{"compound": "non-crystalline InGaZnO₄", "system": "O atom (bonded to 2 In and 1 Ga; 2.86 Å from the defect) at an O vacancy holding two H (charge 0; as two H on metals; the missing O was bonded to 2 In and 1 Ga; nearest metals In at 2.0 Å, Ga at 2.0 Å, In at 2.9 Å, Ga at 3.6 Å and Ga at 3.9 Å)", "method": "DFT (r2SCAN)", "remark": "such values missed their lab check; a learned potential made the glass; includes a lasting rearrangement of the glass", "quadrupole coupling C_Q of ¹⁷O [MHz]": 5.13, "field-gradient asymmetry η": 0.22}
{"compound": "amorphous In-Ga-Zn oxide (In:Ga:Zn = 5:1:3)", "system": "O atom (bonded to 2 In, 1 Ga and 1 Zn; 3.22 Å from the defect) at an O vacancy (charge +2; the missing O was bonded to 2 In, 1 Ga and 1 Zn; nearest metals In at 2.3 Å, In at 2.3 Å, Zn at 2.5 Å, Ga at 2.9 Å and In at 3.3 Å)", "method": "DFT (r2SCAN)", "remark": "such values missed their lab check; a learned potential made the glass; the structure isn't a minimum in HSE06; includes a lasting rearrangement of the glass", "quadrupole coupling C_Q of ¹⁷O [MHz]": 2.70, "field-gradient asymmetry η": 0.68}
{"compound": "amorphous mixed oxide of indium, gallium and zinc in the atomic proportions 2:1:1", "system": "O atom (bonded to 2 In, 1 Ga and 1 Zn at 1.84 to 2.25 Å), non-defective cell, melt-quench realization 2", "method": "r2SCAN with semicore states", "remark": "such values missed their lab check; a learned potential made the glass; the sign means little, as η is near 1", "quadrupole coupling C_Q of ¹⁷O [MHz]": -3.01}
{"compound": "amorphous In-Ga mixed oxide with a molar In-to-Ga ratio of 1:1", "system": "O atom (bonded to 1 In and 2 Ga; 3.85 Å from the defect) at an O vacancy (charge +2; the missing O was bonded to 1 In and 3 Ga; nearest metals In at 2.0 Å, Ga at 2.3 Å, Ga at 2.5 Å, Ga at 2.6 Å and Ga at 2.9 Å)", "method": "HSE06 on r2SCAN geometries", "remark": "such values missed their lab check; a learned potential made the glass", "quadrupole coupling C_Q of ¹⁷O [MHz]": 4.47}